DFT results

SrIn2S4 in Fddd was studied in HSE06 hybrid DFT, where its theoretical electronic band gap equals 3.2 eV.
Within r2SCAN+U, Sr2CoWO6 in P21/c is found to have a ρ of 6.83 g/cm³ and a decomposition energy ΔE_d (compound minus competing phases) of -39 meV per atom.
Within r2SCAN meta-GGA, monoclinic Sr₃NaSbO₆ in C2/c is found to have an enthalpy of formation of -2.5 eV/atom.
The (212) facet of tetragonal WPd₂CuTe₄ in P4̄2m was studied in r2SCAN+rVV10 (remark: perhaps lowered by a distortion), where its surface energy equals 0.7 J/m².